Calculated properties

## individual Ti adatom on Rh(111) at +1.5% (tensile) in-plane biaxial strain
DFT (PBEsol) results
distance to the nearest Rh atom (at its lowest site): 2.29 Å
height above the clean surface's outermost atom (at its lowest site): 1.63 Å
Bader charge (at its lowest site): 1.15 e
magnitude of its Hirshfeld spin moment (at its lowest site): 0.00 μB
energy in the hcp hollow less that in the fcc hollow: -0.257 eV